Computed values

With PBEsol, we obtain for a neutral Vac_Zn center (3-fold site) in Mg-Sc-Zn compound MgScZn3 in P21/m (relative to the pure elements, supercell of 40 atoms) a defect formation energy of 1.7 eV.
With HSE06, we obtain for a neutral Sn_i center in AgMnSnSe4 (silver manganese tin selenide) in Imma (relative to the pure elements, supercell of 28 atoms) (remark: doubtful: it includes the strain energy of another functional's geometry) a defect formation energy of -0.7 eV.
With PET-OMat-S (machine-learned potential), we obtain for a neutral Vac_Ga center in Mg-Ga compound MgGa2 in Fd-3m (Ga-rich environment, 48 atoms per supercell) a defect formation energy of 0.4 eV.
With PBEsol, we obtain for a neutral Au-on-Ga antisite (4-fold site) in Ca2MgAu4Ga3 in P-4m2 (30-atom cell, from the pure elements) a defect formation energy of 0.2 eV.
Calculations on a neutral Vac_Ba center in Ba-Ca-Pd-Bi compound Ba2CaPd3Bi4 in P-4m2 (relative to the pure elements, supercell of 30 atoms) with MACE-MPA-0 (machine-learned potential) yield a defect formation energy of 3.2 eV.
Calculations on a neutral Vac_Cl center (site 4 of 5) in Li4CuCl5 (lithium copper chloride) in R3m (relative to the pure elements, supercell of 40 atoms) with HSE06 (remark: doubtful: it includes the strain energy of another functional's geometry) yield a defect formation energy of 4.8 eV.
With rev-vdW-DF2, we obtain for a neutral Zn vacancy (next to 7 Ca, 1 Sr and 6 Zn) in SrCa5Zn6 in C2/m (36-atom cell, from the pure elements) (remark: doubtful: it includes the strain energy of another functional's geometry) a defect formation energy of 0.8 eV.
Calculations on a neutral Ni-on-Cu antisite (next to 11 Cu and 1 Ni) in CoNi2Cu5 in Pm (32-atom cell, from the pure elements) with PBEsol yield a defect formation energy of 0.1 eV.
Calculations on a neutral Mg_Y center in Mg-Y-Pt compound Mg4YPt2 in P42/mnm (relative to the pure elements, supercell of 28 atoms) with r²SCAN+SOC (remark: doubtful: it includes the strain energy of another functional's geometry) yield a defect formation energy of 1.4 eV.
Calculations on a neutral Vac_S center (site 2 of 2) in TiMo3S2Se6 in P3m1 (relative to the pure elements, supercell of 48 atoms) with r²SCAN+rVV10 yield a defect formation energy of 3.7 eV.
Calculations on a neutral Vac_As center (next to 4 In) in In7AlP4As4 in Cmm2 (relative to the pure elements, supercell of 32 atoms) with r²SCAN+D3(BJ)-ATM yield a defect formation energy of 2.9 eV.
With HSE06, we obtain for a neutral C interstitial in RuPt12Pd3 in P4/mmm (32-atom cell, from the pure elements) (remark: doubtful: it includes the strain energy of another functional's geometry) a defect formation energy of 1.5 eV.